formula & space group & method & calculated bandgap [eV] \\
\hline
GeMgO$_2$ & Pnma, #62 & PBE0@PBE & 2.56 \\